Crystal  Case  Functional  Remark  Bader charge of the Al atom [e]  Total Bader charge of the ligands [e]  Outward displacement of the Al atom [Å]  Length of the Al atom's shortest bond to the surface [Å]  Number of the Al atom's remaining bonds to the surface
α-AlF3(01-12), five-coordinated site  top Al atom (originally bonded to 5 F) carrying 2 NMe2 (the surface has 2 F fewer), 1.92 nm² surface cell  r²SCAN+rVV10  a state may be metastable  2.59  -1.52  2.23  1.79  2
fluorinated α-Al2O3 (0001) surface with an F coverage of 15.3 nm⁻²  top Al atom (originally bonded to 3 O and 3 F) carrying 1 hfac (the surface has 1 F fewer), 1.37 nm² surface cell  r²SCAN+rVV10  a state may be metastable  2.61  -0.87  0.05  1.76  5